Calculated properties

Crystal; Space group; System; Functional; Nearest-neighbour Ag–N distance, charge state +1 [Å]; Ag displacement from the ideal lattice site, charge state +1 [Å]; Nearest-neighbour Ag–N distance, charge state 0 [Å]; Ag displacement from the ideal lattice site, charge state 0 [Å]; Nearest-neighbour Ag–N distance, charge state -1 [Å]; Ag displacement from the ideal lattice site, charge state -1 [Å]
Al7BN8; Cm; Ag on B's site, an ordered alloy; DD-RSH-CAM; 2.16; 0.10; 2.17; 0.20; 2.18; 0.13